Calculated properties

- ZrTeS (space group P3̄m1, No. 164): r²SCAN+rVV10 ΔHf -1.39 eV/atom
- MgNiZnSn (space group F-43m): r²SCAN ΔHf 0.04 eV/atom
- NaMn₂SbSe (space group I4mm, No. 107): r²SCAN ΔHf -0.64 eV/atom
- InTeCl (space group Pmmn, No. 59): GGA-PBE ΔHf -0.58 eV/atom
- ZrAsSe (space group P4/nmm, No. 129): r²SCAN ΔHf -1.19 eV/atom
- LiAuGe (space group F-43m): r²SCAN ΔHf -0.28 eV/atom
- KLiSe₃ (space group Cmc2₁, No. 36): GGA-PBE ΔHf -0.73 eV/atom
- RbHIBr (space group R3m, No. 160): r²SCANh ΔHf -0.99 eV/atom
- NaPtSb (space group P6₃mc, No. 186): r²SCAN+rVV10 ΔHf -0.47 eV/atom
- NaSrN (space group P4/nmm, No. 129): rev-vdW-DF2 ΔHf -0.21 eV/atom
- Li₃PH(BH₄) (space group P1, No. 1): r²SCAN+rVV10 ΔHf -0.43 eV/atom
- filled skutterudite LaOs₄As₁₂: r²SCAN ΔHf -0.44 eV/atom